First-principles data

Formula & Symmetry & System & Theory & Remark & Result \\
\hline
5-layer stack of BN in Ab Bc Cb Ba Ab stacking & - & registry given bottom first, anions in caps & DFT-LDA & not checked against measurements & mean electrostatic potential at layer 2's atoms minus layer 1's (from the bottom) 160.9 mV; mean electrostatic potential at layer 3's atoms minus layer 2's (from the bottom) 7.0 mV; mean electrostatic potential at layer 4's atoms minus layer 3's (from the bottom) 143.1 mV; mean electrostatic potential at layer 5's atoms minus layer 4's (from the bottom) -12.8 mV \\
vapor-phase reaction of the amidinate Rh(Me-amd)(CO) with NH$_{3}$ yielding RhH(Me-amd)(NH$_{2}$)(CO) & - & Me-amd: N,N'-dimethylacetamidinate & ωB97X-D3(BJ) & - & Hirshfeld charge on the Rh in the first reactant 0.21 e; N-H distance (reacting bond in the second reactant) 1.01 Å; N-H Mayer bond order (reacting bond in the second reactant) 1.00; Hirshfeld charge on the N in the second reactant -0.33 e \\
α-germanium telluride & - & K$_{\mathrm{Ge}}$ center & r2SCAN+rVV10 & - & Bader charge of the K atom (defect charge -1) 0.73 e \\
MgO (magnesium oxide) & Fm-3m & P$_{\mathrm{O}}$ center, global-minimum configuration found for each charge state & HSE & not checked against measurements & transition level above valence band (+1/0) 2.17 eV; pressure coefficient of the transition level's height above the valence band (+1/0) 12 meV/GPa; pressure coefficient of the transition level's depth below the conduction band (+1/0) 53 meV/GPa \\
Cl_Co substitutional defect at the Σ5 (310)[001] symmetric tilt GB in CoSi$_{2}$ (fluorite) & - & one solute per 0.89 nm² of boundary area & r²SCAN & not checked against measurements; the host has moments that may be an artifact; the fracture surfaces are metastable & Rice-Wang change in the work of separation per solute atom (negative if embrittling) (solute at its most stable site on either fracture surface) -5.02 eV; change in the work of separation per area (solute at its most stable site on either fracture surface) -0.90 J/m²; free-surface segregation energy from a substitutional site in bulk CoSi2 (negative if bound) (solute at its most stable site on either fracture surface) -5.77 eV \\
HfZrO$_{4}$ (HZO) & Pc & Fe$_{\mathrm{Hf}}$ center, polar orthorhombic phase, Hf and Zr in alternate (001) planes, charge 0, spin 3, about C1 symmetry, nucleus: Zr with 7 O at 2.02 to 2.29 Å, 3.69 Å from the atom with the most spin & HSE & hardly checked against measurements for such a metal; a lower, rearranged state exists; the isotropic part lacks core polarization & axial ⁹¹Zr hyperfine coupling b (A∥ = a + 2b) -0.26 MHz \\
Si (silicon) & Fd-3m & 30° Shockley partial dislocation with an Zn interstitial, Burgers vector 1/6⟨112⟩, line along ⟨110⟩, glide plane (111), core structure: glide set, with its core atoms paired along the line, one defect per 15.4 Å of line & dielectric-dependent r2SCAN hybrid on r2SCAN geometries & the same calculation in r2SCAN missed its lab check & binding energy to the dislocation (positive if they attract, Fermi level at mid-gap, charge 0 at the core and +1 in the bulk) 1.29 eV \\
interstitial H in a stack of orthorhombic Hf0.5Zr0.5O2 between TiN(111) electrodes & - & 1.8 Å from the electrode's outer plane at interface 1, 6.3×10¹³ per cm² & GGA-PBEsol & one site in one model; not checked against measurements & formation energy at the electrode's Fermi level (against H2 molecules) -0.94 eV \\